First-principles data

Within GGA-PBEsol, the (110) surface of Ta2WMn (space group P4/mmm) (6.6 Å film) is found to have an average nearest-neighbour interatomic distance of 2.636 Å, a slab thickness d between the centres of the outermost atoms of 4.403 Å and a shortest nearest-neighbor distance of 2.550 Å. LaPt2Ga (space group P63/mmc) was studied in HISS, where its electronic density of states near the Fermi level (within about 0.2 eV) equals 0.385 states/eV per atom. Within r2SCAN meta-GGA, a neutral O(i) center in BaCuGa4Pt2 (space group No. 166) (32-atom cell, from the pure elements) is found to have a formation enthalpy of -3.8 eV. a (0 1 0)-oriented CeS6Y3 surface (space group No. 11) (3.9 Å film) was studied in GGA-PBEsol, where its largest local magnetic moment (spin contribution) equals 0.908 Bohr magnetons. Within DD-RSH-CAM, a Te(Se) center (site 2 of 3) in In4SSe3 (space group No. 187) (1 in 18) is found to have a calculated widest gap in the density of states around EF of 1.448 eV and a calculated HOMO-LUMO gap of 1.448 eV. Within HSE06 hybrid DFT, Ba substituting for Sr in Sr2Pd3 (space group C2/c) (1 in 12) is found to have a substitutional energy of 0.1 eV. AuY3Zn2 (space group No. 164) was studied in r2SCAN meta-GGA, where its average volume per atom equals 23 Å³ per atom. Within BLYP, Cl2KTl (space group No. 160) (remark: doubtful: it includes the strain energy of another functional's geometry) is found to have a formation energy from the elements of -1.6 eV atom⁻¹. Within r2SCAN+rVV10, a (11-20)-oriented N2PSnZr4 surface (space group No. 187) (8.3 Å film) is found to have a surface energy σ of 2.0 J/m2. Within r2SCAN+rVV10, PtTeCl2 (space group P-1) is found to have a B0 of 29 GPa. a (0001)-oriented Mo6Nb surface (space group No. 166) (19.1 Å film) was studied in r2SCAN meta-GGA, where its electronic density of states near the Fermi level (within about 0.2 eV) equals 0.648 states/eV per atom. Within rev-vdW-DF2, PbSSn4Te4 (space group No. 139) is found to have a B0 of 41 GPa.